PBEsol gives Y2TcH6 (Fm-3m) a logarithmic average phonon frequency ω_log of 16.3 meV, a λ_L (clean limit) of 105 nm, an intrinsic coherence length ξ_0 of 5 nm, a spread of SC gap Δ(k) over the FS of 30 % and an electron–phonon coupling constant times mean square phonon energy of 1895 meV². PBEsol predicts that Ca2IrAl (R3m) has a logarithmic average phonon frequency ω_log of 6.0 meV, a λ_L (clean limit) of 67 nm, an intrinsic coherence length ξ_0 of 1204 nm and an electron–phonon coupling constant times mean square phonon energy of 80 meV². PBEsol predicts that Ra2AgAu (Amm2) has a logarithmic average phonon frequency ω_log of 6.2 meV and an electron–phonon coupling constant times mean square phonon energy of 15 meV². PBEsol gives LuAu2 (I4/mmm) a logarithmic average phonon frequency ω_log of 9.6 meV and an electron–phonon coupling constant times mean square phonon energy of 22 meV². PBEsol gives CaIrP (P213) a logarithmic average phonon frequency ω_log of 15.6 meV and an electron–phonon coupling constant times mean square phonon energy of 159 meV². PBEsol gives PtGaGe (F-43m) a logarithmic average phonon frequency ω_log of 11.2 meV, a λ_L (clean limit) of 37 nm, an intrinsic coherence length ξ_0 of 629 nm, a spread of SC gap Δ(k) over the FS of 29 % and an electron–phonon coupling constant times mean square phonon energy of 132 meV². PBEsol predicts that Ti2CS (P63/mmc) has a logarithmic average phonon frequency ω_log of 38.0 meV and an electron–phonon coupling constant times mean square phonon energy of 249 meV². r2SCAN gives LiSc2Al (Fm-3m) a logarithmic average phonon frequency ω_log of 22.9 meV and an electron–phonon coupling constant times mean square phonon energy in r2SCAN of 126 meV².